Computed values

When BiPTl2 in I-42d, tetragonal is calculated with PET-OMAD-S (machine-learned potential), the elastic stiffness constant C44 is 19.18 GPa, the Hill-averaged Poisson ratio is 0.344, the isotropic aggregate VP is 2.622 km/s, the transverse acoustic velocity vT in polycrystalline form is 1.279 km/s and the elastic Debye temperature θD is 133.4 K. When NbOs6W in P-3m1, trigonal is calculated with PET-OMat-S (machine-learned potential), the elastic stiffness constant C44 is 144.9 GPa, the Hill-averaged Poisson ratio is 0.287, the isotropic aggregate VP is 5.186 km/s, the transverse acoustic velocity vT in polycrystalline form is 2.833 km/s and the elastic Debye temperature θD is 381.1 K. We ran PET-OMAD-S+D3(BJ) (machine-learned potential) on Al4As3Bi3In2 in P3m1, trigonal and found that its elastic stiffness constant C44 is 20.05 GPa, its Hill-averaged Poisson ratio is 0.319, its isotropic aggregate VP is 3.701 km/s, its transverse acoustic velocity vT in polycrystalline form is 1.908 km/s and its elastic Debye temperature θD is 209.6 K. When SrCoCuGe2 in I-4m2 is calculated with MACE-MPA-0 (machine-learned potential), the elastic stiffness constant C44 is 43.39 GPa, the Hill-averaged Poisson ratio is 0.271, the isotropic aggregate VP is 4.146 km/s, the transverse acoustic velocity vT in polycrystalline form is 2.323 km/s and the elastic Debye temperature θD is 291.2 K.